Within PBE+D3(BJ), In4 S1 Se2 Te1 (P3m1) is found to have a polycrystalline shear modulus in the Voigt-Reuss-Hill approximation of 13.62 GPa, a Young's modulus (Voigt–Reuss–Hill average) of 34.85 GPa, a C11 of 59.69 GPa, a C12 of 19.16 GPa and a C13 of 12.67 GPa.

Within GGA-PBE, InAlAs2 (P3m1) is found to have a polycrystalline shear modulus in the Voigt-Reuss-Hill approximation of 30.73 GPa, a Young's modulus (Voigt–Reuss–Hill average) of 78.10 GPa, a C11 of 100.7 GPa, a C12 of 39.18 GPa and a C13 of 27.97 GPa.

Ni2 Pd1 Ru1 Si4 (Pm) was studied in SevenNet-l3i5 (machine-learned potential) (remark: doubtful: it relaxed to a cell whose proportions differ from the given one's by over 8%), where its polycrystalline shear modulus in the Voigt-Reuss-Hill approximation equals 46.99 GPa and its Young's modulus (Voigt–Reuss–Hill average) equals 128.9 GPa.

Within GFN1-xTB (tight binding), Pb1 Si5 Sn2 (Cmm2) is found to have a polycrystalline shear modulus in the Voigt-Reuss-Hill approximation of 21.20 GPa, a Young's modulus (Voigt–Reuss–Hill average) of 57.71 GPa, a Poisson's ratio νH in the Hill approximation of 0.361, a speed of sound (longitudinal, polycrystalline) of 4.537 km s⁻¹, a polycrystalline transverse sound velocity of 2.116 km s⁻¹ and a θD from the mean sound velocity of 240.5 K.

Sr2ZrTiO6 (P4/mmm) was studied in r2SCAN+rVV10, where its polycrystalline shear modulus in the Voigt-Reuss-Hill approximation equals 110.0 GPa, its Young's modulus (Voigt–Reuss–Hill average) equals 274.3 GPa, its C11 equals 325.3 GPa, its C12 equals 127.8 GPa and its C13 equals 91.77 GPa.

Within WC, N2 Sc1 Y1 (P4/mmm) is found to have a polycrystalline shear modulus in the Voigt-Reuss-Hill approximation of 138.8 GPa, a Young's modulus (Voigt–Reuss–Hill average) of 331.0 GPa, a C11 of 359.4 GPa, a C12 of 77.14 GPa, a C13 of 88.85 GPa and a C33 of 386.7 GPa.

Within MACE-MPA-0 (machine-learned potential), KTiHf2O6 (Fm-3m) is found to have a polycrystalline shear modulus in the Voigt-Reuss-Hill approximation of 77.30 GPa, a Young's modulus (Voigt–Reuss–Hill average) of 199.7 GPa, a C11 of 329.5 GPa, a C12 of 74.95 GPa, a C44 of 54.71 GPa and a Poisson's ratio νH in the Hill approximation of 0.292.

K2SnF6 (P-3m1) was studied in GGA-PBE, where its polycrystalline shear modulus in the Voigt-Reuss-Hill approximation equals 9.25 GPa, its Young's modulus (Voigt–Reuss–Hill average) equals 24.65 GPa, its C11 equals 46.70 GPa, its C12 equals 17.89 GPa and its C13 equals 14.65 GPa.